Computed values

r2SCAN ΔSCF on r2SCAN+rVV10 geometries gives a surface Zn atom (bonded to 3 O, and to O of the adsorbate; 1.5 Å below the adsorbate-free surface's top heavy atom) beside the adsorbed product of the step O-Sn(iPr)(NMe2)2* + H2O → O-Sn(iPr)(NMe2)(OH)* + HNMe2 (earlier: Sn(iPr)(NMe2)3 binds at O-H and loses NMe2 as HNMe2) on hydroxylated wurtzite ZnO(0001), with 5.6 bridging OH per nm² (coverage 0.92 per nm²) (remark: its lab check passed, but had no case like this; the slab has an unscreened polarization field; the product may have lower forms) a final-state (screening) contribution to the Zn 2p3/2 binding energy shift from the substrate line of 0.08 eV.